With HSE06, we obtain for Ca<sub>3</sub>InSbO<sub>7</sub> (space group I4mm) a net magnetic moment of 0.00 μB per atom.
With r2SCAN+D4, we obtain for Lu<sub>2</sub>SiI<sub>2</sub> (space group R-3m) a net magnetic moment of 0.00 μB per atom.
With r²SCAN, we obtain for Fe<sub>5</sub>Al<sub>4</sub> (space group I4/mmm) a net magnetic moment of 1.38 μB per atom.
With r2SCANh, we obtain for Mg3Hg2Se5 (space group C2) a static dielectric constant of 10.8.
Calculations on α-Cr<sub>2</sub>O<sub>3</sub> with r2SCAN+U yield a net magnetic moment of 0.00 μB per atom.
Calculations on Ca<sub>5</sub>NbN<sub>5</sub> (space group Pbcm) with r²SCAN yield a volume of 16.2 Å³ per atom.
Calculations on KNdO<sub>2</sub> (space group R-3m) with HSE06 yield a lattice thermal conductivity in its best direction at 300 K by the Boltzmann equation in HSE06 of 7.99 W/(m K).
With r²SCAN, we obtain for YCrTeO6 (space group P-31c) a density of 5.49 g/cm³, an energy above competing phases of -15 meV/atom and a cohesive energy of 5.34 eV/atom.
With r2SCAN, harmonic, we obtain for AlTi2O5 (space group Cmcm) a highest phonon at Γ without the LO shift by r2SCAN of 801 cm⁻¹, a most imaginary phonon (negative, or 0 if there is none) by r2SCAN of -204 cm⁻¹, a lowest optical phonon at Γ (negative if imaginary) by r2SCAN of -21 cm⁻¹, a top of the phonon spectrum by r2SCAN of 819 cm⁻¹ and a lowest phonon among the waves that double the cell (negative if imaginary) by r2SCAN of -187 cm⁻¹.
With r²SCAN, we obtain for a (10-1)-oriented surface of BiIn<sub>2</sub>O<sub>5</sub> (space group C2/c) a work function of 5.69 eV.
Calculations on Y2CdPb3 (space group Cmmm) with r²SCAN yield a volume of 27.1 Å³ per atom.
With isotropic Eliashberg theory in r2SCAN, we obtain for AcIr<sub>3</sub>Ga<sub>2</sub> (space group P6/mmm) a superconducting temperature by isotropic Eliashberg theory of 3.7 K.